Calculated properties

cubic indium(III) arsenide (InAs) (space group F-43m), in biaxial tension in (111), equal strains in the plane, free along its normal / r2SCAN / interatomic distance of the most elongated In-As neighbor pair at 10% applied biaxial strain: 2.832 Å / interatomic distance of the most elongated In-As neighbor pair at 12% applied biaxial strain: 2.874 Å / interatomic distance of the most elongated In-As neighbor pair at 14% applied biaxial strain: 2.917 Å / interatomic distance of the most elongated In-As neighbor pair at 16% applied biaxial strain: 2.960 Å / interatomic distance of the most elongated In-As neighbor pair at 18% applied biaxial strain: 3.005 Å / interatomic distance of the most elongated In-As neighbor pair at 20% applied biaxial strain: 3.051 Å